r2SCAN with HSE06 band edges predicts that interstitial F in HfZrO4 [P-1] (an ordered alloy, with the pure elements as reservoirs) (remark: a lower state may be missing; not checked against measurements) has a formation energy with Fermi level in mid gap of -1.47 eV and a most stable charge with Fermi level in mid gap of -1 e.
PBEsol on r2SCAN geometries predicts that La on Ta's site in amorphous TaN (mean over sites) (remark: not checked against measurements; a learned potential made the glass; some hops differ from the host atom's; other atoms move most in some hops; some hops don't start from their lowest state; sites were chosen for an easy hop of the host's atom) has an activation energy of the vacancy hop relative to Ta's own (barrier difference less binding) of -3.50 eV.
HSE06 predicts that Sb-doped tetragonal (P42/nmc) Hf₀.₅Zr₀.₅O₂ with Sb on 6.25% of cation sites and compensating vacancies on 1.56% of O sites (stress-free, Hf₁₅Zr₁₅Sb₂O₆₃ SQS supercell, one configuration) (remark: the same calculation in r2SCAN+rVV10 missed its lab check; the tetragonal cell is distorted, and is tetragonal only on average) has a mean static permittivity (at fixed strain) of 34.2, a lowest principal static permittivity (at fixed strain) of 22.6, a middle principal static permittivity (at fixed strain) of 37.1 and a highest principal static permittivity (at fixed strain) of 42.8.
HSE06 on r2SCAN+rVV10 geometries predicts that polar orthorhombic (Pca21) HfO₂ with Fe on 12.5% of the cation sites and compensating vacancies on 3.12% of the O sites (stress-free, Hf₂₈Fe₄O₆₂ SQS supercell, one configuration) (remark: not checked against measurements) has a calculated band gap (counting any defect levels) of 3.55 eV.
PBEsol on rescaled r2SCAN geometries predicts that a free-standing (101) nanofilm (thickness 0.44 nm) of Al₃Ti [I4/mmm, No. 139] (D022 structure, 5 atomic layers, both faces Al-terminated and cut 0.87 Å above the next Al layer, 300 K, current along [1-1-1]) (remark: not checked against measurements; functionals differ widely on its moments) has a ballistic conductance per width (Fermi level shifted by -0.2 eV) of 2.96 G₀/nm, a ballistic conductance per width (Fermi level shifted by -0.1 eV) of 2.56 G₀/nm, a ballistic conductance per width (Fermi level shifted by +0.1 eV) of 4.43 G₀/nm and a ballistic conductance per width (Fermi level shifted by +0.2 eV) of 4.30 G₀/nm.
r2SCAN+rVV10 predicts that polar orthorhombic (Pca21) Hf0.5Zr0.5O2 with Ce on 12.5% of the cation sites ((001) film at +2% biaxial strain, one quasi-random Hf14Zr14Ce4O64 cell) has a volume per cation site of 35.45 Å³, a mean polar displacement of the anions from their fluorite sites of 0.245 Å and a mean in-plane stress (positive if tensile) of 7.8 GPa.
RPBE ΔSCF on r2SCAN+rVV10 geometries gives a C atom (in C14H17Ru; bonded to H, 2 C and Ru; one of 4 alike) of reacted Ru(EtCp)2 (split into C14H17Ru (on Al and Ru) and H (on Ru)) on bare RuAl(110) surface (coverage = 1.00/nm2) (remark: not checked against measurements; other products may be lower) a core-level C 1s binding-energy shift (relative to C bonded to H, 2 C and Ru in gaseous Ru(EtCp)2, 1.43, 1.43 and 2.18 Å from its heavy neighbours, after adding the adsorbate-free surface's work function) of -1.01 eV.
scalar-relativistic CCSD(T) gives a free pair of neutral boron and selenium atoms (state: lowest found, energy reference: free atoms) (remark: not checked against measurements) an interaction energy (0.1 Å apart) of 11782.0 eV, an interaction energy (0.125 Å apart) of 8150.0 eV, an interaction energy (0.15 Å apart) of 5880.6 eV, an interaction energy (0.2 Å apart) of 3349.2 eV, an interaction energy (0.25 Å apart) of 2105.1 eV and an interaction energy (0.3 Å apart) of 1430.8 eV.
r2SCAN predicts that the recoil ejection of SiHCl from the surface of clean Si(100)-p(2×2) (buckled dimers) + 5.1 HCl/nm² (recoil group: whole SiHCl, direction: outward normal, Si-Si bonds to surface: 2, depth of group's Si below highest atom: 1.93 Å, cell: 1.18 nm², temperature: 0 K) has a mean length of its Si-Si bonds to the surface (before the kick) of 2.35 Å, a Si-H bond length within the group (before the kick) of 1.48 Å, a Si-Cl bond length within the group (before the kick) of 2.06 Å and a total Bader charge of the group (before the kick) of -0.04 e.
HSE06 on r2SCAN geometries predicts that Mo_i in amorphous SiO₂ (net charge 0, mean of the cells) (remark: not checked against measurements; a learned potential made the glass; an electronic state is unsure) has a barrier to migrate 10 Å from its lowest site of 2.32 eV.
ωB97X-D3(BJ) predicts that gaseous SiCl(NMe2)⁻ (doublet, anion of: chloro(dimethylamido)silicon) has a Si-Cl distance of 2.306 Å, a Si-N distance of 1.790 Å and a Cl-Si-N angle of 98 degrees.
r2SCAN gives GaAs (F-43m) with Si on 6.25% of the Ga sites (1.4×10²¹ cm⁻³) (periodic array of neutral dopants, at the undoped r2SCAN lattice, no spin-orbit coupling) (remark: not checked against measurements) a dopant scattering potential for electrons (rms matrix element times cell volume, between states 1.11 Å⁻¹ apart and 0.41 eV from the band edge) of 32 eV Å³.
r2SCAN+rVV10 predicts that adsorbed CF₃COOH on clean RuO₂(110) (intact molecule, surface coverage 0.85 nm^-2) (remark: the slab's magnetism is unchecked; the slab's magnetism is probably much exaggerated; at best metastable, as a reacted form is lower in r2SCAN+rVV10) has a shortest bond from adsorbate O to surface Ru of 2.12 Å, a shortest hydrogen bond (O-H···O, from the adsorbate's H to the acceptor) of 1.73 Å, a largest change in C-O bond length on adsorption of -0.042 Å, a largest change in O-H bond length on adsorption of 0.032 Å and a largest change in C-F bond length on adsorption of -0.006 Å.
optB88-vdW//rev-vdW-DF2 predicts that CH₃N* on Al/Sc-terminated Al₃Sc(111) (remark: the same calculation in rev-vdW-DF2 missed its lab check) has a formation energy (against CH4(g), NH3(g) and H2(g)) of -0.43 eV.
r2SCAN on r2SCAN+rVV10 geometries predicts that a free-standing (110) slab of tetragonal (P42/nmc) ZrO₂ with 6 cation layers (indices for (a, b, c) = (3.6, 3.6, 5.2) Å, 4 H₂O(ads) per 26 Å² on each side) (remark: not checked against measurements; some molecules are loosely bound and turn easily; sensitive to the arrangement of H) has a magnitude of the difference between its faces' vacuum levels of 0.00 eV.
transition-state theory on HSE06-D3(BJ)//r2SCAN+rVV10 predicts that MoCl5 adsorbed on a full inhibitor layer of benzenethiol (bound by PhSH + OH* → C6H5S* + H2O; 2.7 per nm²), less one molecule per cell, on amorphous Al₂O₃ with 7.2 OH/nm² (A = 1.11 nm² per cell) (remark: not checked against measurements; one patch of a glass that a learned potential made; the slab has a lower form; with estimated vibrations) has a Arrhenius activation energy of molecular desorption (400 °C) of 1.76 eV, a log10 of the rate constant of molecular desorption in s⁻¹ (250 °C) of 2.5, a log10 of the rate constant of molecular desorption in s⁻¹ (400 °C) of 6.3 and a log10 of the rate constant of molecular desorption in s⁻¹ (550 °C) of 8.7.